optB88-vdW//rev-vdW-DF2 run on reaction AlH(CH₃)₂* → AlH(CH₃)* + CH₃* on the Al termination of θ-CuAl₂(001) precovered by hfac at 2.2 per nm², 1.83 nm² cell, hfac: hexafluoroacetylacetonate (remark: the same calculation in rev-vdW-DF2 missed its lab check on clean surfaces' barriers; counts from the reactant's rearranged layer; the search may have missed a lower arrangement of the layer; the clean surface's cell may differ in width) finished: difference in gas-referenced transition-state energy between the covered and clean surfaces (covered − clean) = 0.01 eV
rev-vdW-DF2 run on the reaction SiH(CH3)3* → Si(CH3)3* + H* on Ir(111) precovered with 7.8 Cl per nm², 1.03 nm² cell (remark: this method missed its lab check on clean surfaces' barriers; the search may have missed a lower arrangement of the layer; the clean surface's value is doubtful) finished: difference in gas-referenced transition-state energy between the covered and clean surfaces (covered − clean) = 0.33 eV
r2SCAN+rVV10//rev-vdW-DF2 run on Al(CH₃)₃* → Al(CH₃)₂* + CH₃* on Mo(321) precovered with 7.2 Cl atoms/nm², 1.11 nm² cell (remark: the same calculation in rev-vdW-DF2 missed its lab check on clean surfaces' barriers; the layer rearranges into a higher form than its reference, and a lower one may exist; the clean surface's value is doubtful) finished: difference in gas-referenced transition-state energy between the covered and clean surfaces (covered − clean) = 2.09 eV
optB88-vdW//rev-vdW-DF2 run on CH₂CHCH₂(ad) → CH₂CHCH(ad) + H(ad) on Co/Si-terminated CoSi(100) precovered with 13.7 × 10¹⁴ Si atoms/cm², 1.17 nm² cell (remark: the same calculation in rev-vdW-DF2 missed its lab check on clean surfaces' barriers; the surface itself rearranges; the layer rearranges into a higher form than its reference, and a lower one may exist) finished: difference in gas-referenced transition-state energy between the covered and clean surfaces (covered − clean) = 0.58 eV